Calculated properties

At the PBEsol, Reuss's bound at 300 K level, tetragonal YRh2Ge2 (I4/mmm) shows a PBEsol Reuss bulk modulus KR at 300 K of 142 GPa.
At the PBEsol, Reuss's bound at 300 K level, Zn2Hf5O11F2 (P1) shows a PBEsol Reuss bulk modulus KR at 300 K of 176.2 GPa.